First-principles data

crystal	space group	case	method	remark	ionization energy [eV]
Ga4N3As	Cm	(010) facet, 6.7 Å slab	DFT-PBEsol	-	5.26
BeSrSbH	P3m1	(11-20) facet, 8.4 Å slab	hybrid DFT (HSE06)	-	4.67
Mg2Si	Pnma	(001) facet, 4.0 Å slab	r2SCAN+D4	-	3.01
AcOBr	P4/nmm	(100) surface, 8.5 Å film	HSE12	-	6.54
Ge2Si10H3	-	isolated sheet, Br substituted for the outermost H atoms	hybrid DFT (HSE06)	-	5.71
Al2GaN2P	P3m1	(11-20) facet, 8.3 Å slab	HISS	-	5.36
Al2GaP3	P31m	(10-10) facet, 5.8 Å slab	hybrid DFT (HSE06)	-	6.23
β-RbSiH3	-	(100) facet, 13.8 Å slab	DFT (r2SCAN)	-	4.62
SnPt2Se6	-	sheet	DFT (r2SCAN)	-	6.12
SrLi2Na2P2	R-3m	(11-20) facet, 11.1 Å slab	r2SCAN+D3(BJ)-ATM	-	3.64
ScLiI4	C2/m	isolated sheet, layer count 4	TM	-	6.20
CaRbCl3	I4/mcm	(100) facet, 14.7 Å slab	DFT-PBEsol	-	7.07
Sc2Te3	R-3c	(0001) facet, 13.2 Å slab	DFT (LDA)	-	5.64
In2PBi	I-42d	(110) facet, 6.7 Å slab	hybrid DFT (HSE06)	-	4.82
ULi2Br6	P-31c	isolated sheet, layer count 2	rVV10+SOC	not the ground state	5.52
CdHg2SeTe2	Cmc21	(100) surface, 20.2 Å film	DFT (r2SCAN)	-	5.36
CuBaBSe3	C2/m	(100) facet, 15.4 Å slab	DFT-PBEsol	doubtful: the cells may differ in a second way, such as a distortion that only some of them made, so their differences needn't come from the stated change	3.82
PtSnTiS6	R3	isolated sheet, layer count 4	HSEsol	doubtful: the cells may differ in a second way, such as a distortion that only some of them made, so their differences needn't come from the stated change	6.95
Bi2UO6	P-3m1	(11-20) facet, 5.8 Å slab	HSEsol	-	6.93
Rb2Sb2Al2O7	P-3m1	(10-10) facet, 14.8 Å slab	PBEsol+D3(BJ)	-	3.79
ZrSrPI	R3m	(11-20) facet, 4.0 Å slab	HSE12s	doubtful: this k-mesh is coarse for a metal	2.76
SnVS4	Pmn21	isolated sheet, 1-layer	HISS	doubtful: this k-mesh is coarse for a metal	6.99
CsVS3	P-1	(110) surface, 9.9 Å film	DFT-PBEsol	-	3.78
ZrI2	-	neutral I vacancy (site 1 of 2) in a sheet, simulation box of 36 atoms	DFT (LDA)	-	3.78
HgC4N2H4Br2	C2/m	(100) facet, 11.9 Å slab	DFT-PBEsol	-	5.84
Zr3SSe5	P31m	isolated sheet, 1-layer	r2SCAN-L	-	5.89
PbO2	Pnma	(001) surface, 14.1 Å film	DFT (LDA)	doubtful: the cells may differ in a second way, such as a distortion that only some of them made, so their differences needn't come from the stated change	8.19
Sn2Pb3S2Se3	R3m	(11-20) facet, 6.3 Å slab	DFT (r2SCAN)	doubtful: the cells may differ in a second way, such as a distortion that only some of them made, so their differences needn't come from the stated change	4.46
ZnCa5O6	C2/m	(010) facet, 14.9 Å slab	DFT-PBEsol	-	3.45
ZrSnS4	-	sheet	r2SCAN+D3(BJ)-ATM	-	6.97
ordered GeS0.375Se0.375Te0.25	Cm	isolated sheet, 1-layer	rVV10	doubtful	4.72
ordered Cd0.5Zn0.5S	Pmn21	(110) facet, 3.4 Å slab	r2SCAN+rVV10+SOC	-	6.12